Calculated properties

At the rev-vdW-DF2 level, a heterobilayer of ZrSSe over ZrS2, stacked AbC BaC, with atomic planes S, Zr, Se from the bottom up in the upper layer (site order bottom to top, uppercase = anion, coherently strained layers) (remark: not checked against measurements; sensitive to the choice of valence shells) shows an E_tot − E_tot(AbC AcB stacking) of -1.14 meV per unit cell and an interlayer distance between facing atomic planes of 2.986 Å.
According to r2SCAN+rVV10, an antiparallel bilayer of CdI2-type ZnBr2 on ZrSe2 in AbC BaC stacking (sites lettered from the bottom, anions in capitals, strained to a common lattice) (remark: not checked against measurements) has an E_tot − E_tot(AbC AcB stacking) of 9.44 meV per unit cell, an interlayer distance between facing atomic planes of 3.263 Å, an electrostatic potential jump from the vacuum below to the vacuum above of 57.6 mV, an ω_LBM (rigid layers) of 29.1 1/cm and a net number of electrons transferred per unit area from the lower layer to the upper layer of -1.41 ×10¹² cm⁻².
At the optB86b-vdW level, a bilayer of SnSSe (S-Sn-Se from the bottom) in AbC BaC stacking (sites lettered from the bottom, anions in capitals) (remark: not checked against measurements; sensitive to the choice of valence shells) shows an E_tot − E_tot(AbC AcB stacking) of -10.06 meV per unit cell and an interlayer distance between facing atomic planes of 2.895 Å.
At the r2SCAN+rVV10 level, a bilayer of HfSSe (S-Hf-Se from the bottom) in AbC BaC stacking (stacking notation starts at the bottom, capitals mark anions) (remark: not checked against measurements) shows an E_tot − E_tot(AbC AcB stacking) of -2.88 meV per unit cell, an electrostatic potential jump from the vacuum below to the vacuum above of -132.2 mV and a net number of electrons transferred per unit area from the lower layer to the upper layer of 0.80 ×10¹² cm⁻².
At the DFT (LDA) level, a heterobilayer of SnSSe over HfSe2, stacked AbC BaC, with atomic planes Se, Sn, S from the bottom up in the upper layer (site order bottom to top, uppercase = anion, coherently strained layers) (remark: not checked against measurements) shows an E_tot − E_tot(AbC AcB stacking) of 22.71 meV per unit cell, an interlayer distance between facing atomic planes of 3.005 Å, an electrostatic potential jump from the vacuum below to the vacuum above of -370.8 mV, a rigid-layer shear mode frequency of 11.2 1/cm and an ω_LBM (rigid layers) of 29.6 1/cm.
According to optB86b-vdW, an antiparallel bilayer of MgBr2 on ZrSe2 midway between AbC AcB and AbC BaC stacking (sites lettered from the bottom, anions in capitals, strained to a common lattice) (remark: not checked against measurements; sensitive to the choice of valence shells) has an E_tot − E_tot(AbC AcB stacking) of 16.71 meV per unit cell and an interlayer distance between facing atomic planes of 3.296 Å.
According to DFT (LDA), a heterobilayer of SnSSe over ZrSe2, stacked AbC BaC, with atomic planes Se, Sn, S from the bottom up in the upper layer (site order bottom to top, uppercase = anion, coherently strained layers) (remark: not checked against measurements; rough, as the gap is nearly or fully closed) has an E_tot − E_tot(AbC AcB stacking) of 30.05 meV per unit cell, an interlayer distance between facing atomic planes of 2.972 Å, an electrostatic potential jump from the vacuum below to the vacuum above of -350.8 mV, a rigid-layer shear mode frequency of 11.3 1/cm and an ω_LBM (rigid layers) of 32.3 1/cm.
According to DFT (LDA), a HfSSe (Se-Hf-S from the bottom) on HfS2 bilayer midway between AbC AcB and AbC BaC stacking (site order bottom to top, uppercase = anion, coherently strained layers) (remark: not checked against measurements) has an E_tot − E_tot(AbC AcB stacking) of 13.69 meV per unit cell, an interlayer distance between facing atomic planes of 3.025 Å and an electrostatic potential jump from the vacuum below to the vacuum above of 43.4 mV.
According to rev-vdW-DF2, an antiparallel bilayer of CdI2-type CaBr2 midway between AbC AcB and AbC BaC stacking (stacking notation starts at the bottom, capitals mark anions) (remark: not checked against measurements; sensitive to the choice of valence shells) has an E_tot − E_tot(AbC AcB stacking) of 14.38 meV per unit cell and an interlayer distance between facing atomic planes of 3.290 Å.